Calculated properties

Within LAK on r2SCAN geometries, a Zn atom (with a share of the trapped electrons; neighbours O at 2.10, 2.12, 2.15 and 2.20 Å; nearest metal In at 2.86 Å; 2.15 Å from the defect) at an O vacancy holding one H (charge -1; as H on metal; the missing O was bonded to 1 In, 1 Ga and 1 Zn; nearest metals In at 1.9 Å, Ga at 2.1 Å, Zn at 2.1 Å, Ga at 2.8 Å and Ga at 3.2 Å) in amorphous InGaZnO4 (remark: such values missed their lab check; a learned potential made the glass; it may ionize in a larger cell; metals trap two of the electrons, and in HSE06 such forms are almost never as stable as charge +1) is found to have a nuclear quadrupole coupling constant C_Q of ⁶⁷Zn of 12.7 MHz and an electric field gradient asymmetry parameter of 0.24.
Within r2SCAN, a Zn atom (bonded to 4 O at 1.91 to 2.34 Å) in amorphous In-Ga-Zn-O (In:Ga:Zn = 5:1:6) (defect-free, quenched sample 2) (remark: such values missed their lab check; a learned potential made the glass) is found to have a nuclear quadrupole coupling constant C_Q of ⁶⁷Zn of 31.4 MHz and an electric field gradient asymmetry parameter of 0.57.